Hf2PdH2 (hafnium palladium hydride) (space group I4/mmm) was studied in linear response in PBEsol, where its electron-phonon coupling constant λ equals 0.85.